HgN₂ (C2/m, #12); MGGAC; electron effective mass: 0.12 m₀
NaSrIrH₆ (F4̄3m, #216); DFT (PBEsol); electron effective mass: 0.52 m₀